[PBEsol] B3 AlP: volume = 20.4 Å³/atom
[HSE06@PBE] HfSiC2 (space group R3m), under uniaxial strain of -2% in the [0001] direction: computed band gap = 2.11 eV